Simulation summary

At the r2SCAN+D4 level, an isolated sheet of Al₂SeS (both in-plane lattice constants changed by +1.5%) shows an electron affinity (EA) of 3.90 eV.
According to HSE06, a sheet of MgCl2 has an electron affinity (EA) of 1.93 eV.
At the LDA level, an isolated sheet of W₂TiS₅Se (remark: doubtful) shows an electron affinity (EA) of 5.98 eV.
At the LDA level, an isolated sheet of PbSnO₂ (-0.75% uniaxial strain along the shortest lattice vector) (remark: doubtful) shows an electron affinity (EA) of 3.11 eV.
According to PBE, an isolated sheet of Al₂NCl (both in-plane lattice constants changed by +3%) has an electron affinity (EA) of 2.79 eV.
According to r2SCAN+rVV10, an isolated sheet of CdTeMoO₆ (in-plane uniaxial ε = +3%, ⊥ shortest lattice translation) has an electron affinity (EA) of 4.76 eV.
At the PBE+D3(BJ) level, an isolated sheet of gallium(II) selenide shows an electron affinity (EA) of 3.79 eV.
At the HSE06@PBE level, an isolated sheet of ZrSnS₄ (in-plane uniaxial ε = +1.5%, ⊥ shortest lattice translation) shows an electron affinity (EA) of 6.04 eV.
According to r²SCAN, an isolated sheet of SnMgO₂ (+1.5% uniaxial strain along the shortest lattice vector) (remark: doubtful) has an electron affinity (EA) of 0.90 eV.
At the HSE06@PBE level, an isolated sheet of SnSSe (both in-plane lattice constants changed by +6%) (remark: doubtful) shows an electron affinity (EA) of 5.20 eV.
At the HSE06@PBE level, an isolated sheet of Bi₂Se₂Te shows an electron affinity (EA) of 4.67 eV.
According to PBE, an isolated sheet of Hf₂SSe₃ has an electron affinity (EA) of 5.04 eV.
At the HSE06 level, an isolated sheet of InSb₃Te₆ (remark: doubtful) shows an electron affinity (EA) of 4.73 eV.
At the r²SCAN level, a sheet of GeSn2S3Se3 (remark: doubtful) shows an electron affinity (EA) of 5.53 eV.
At the PBEsol level, a sheet of HfS2 shows an electron affinity (EA) of 5.18 eV.
According to PBEsol, an isolated sheet of hafnium(IV) selenide has an electron affinity (EA) of 5.05 eV.
According to PBEsol, an isolated sheet of chromium(III) iodide has an electron affinity (EA) of 4.41 eV.
At the PBEsol level, an isolated sheet of Ga₂SeS (remark: doubtful) shows an electron affinity (EA) of 3.83 eV.
According to HSEsol, an isolated sheet of titanium(III) fluoride (both in-plane lattice constants changed by -2%) (remark: doubtful: this k-mesh is coarse for a metal) has an electron affinity (EA) of 3.89 eV.
According to HSE06, a sheet of Sn3Ge5S4Se4 (+1% biaxial strain in its plane) (remark: doubtful) has an electron affinity (EA) of 3.77 eV.
According to r²SCAN, an isolated sheet of Sn₃Se₄S₂ (in-plane uniaxial ε = -1%, ⊥ shortest lattice translation) has an electron affinity (EA) of 5.21 eV.
According to r²SCAN, an isolated sheet of Ga₆Te₃Se₂S (ε_xx = +6%, other strain components zero, x ∥ shortest lattice vector) (remark: doubtful) has an electron affinity (EA) of 4.54 eV.
At the PBE+D3(BJ) level, an isolated sheet of SnGeSb₄Te₈ (remark: doubtful) shows an electron affinity (EA) of 4.64 eV.
At the HSE06@PBE level, an isolated sheet of molybdenum(IV) sulfide shows an electron affinity (EA) of 3.68 eV.